First-principles data

crystal  system  theory  remark  result
I-adsorbed Cu(111) (θ = 13.7 I/nm², initially adsorbate-free surface)  reaction 1/2 I2(g) → I(surface), simulation cell with a 0.66 nm² cross-section parallel to the surface  r²SCAN+rVV10  this method missed its lab check; a rebuilt layer, which a real surface needn't reach; r2SCAN+rVV10's magnetism here may be an artefact  mean reaction energy (from zero up to this coverage) -1.11 eV; mean reaction energy (from 9.1 per nm² up to this coverage) -0.66 eV
Si(100)-(2×1):H (one H on each dimer atom) with 5.1 H per nm² replaced by F  reaction H(surface) + 1/2 F2(g) → F(surface) + 1/2 H2(g), simulation cell with a 1.18 nm² cross-section parallel to the surface  r²SCAN+rVV10  this method missed its lab check on metals  mean reaction energy (from zero up to this coverage) -3.81 eV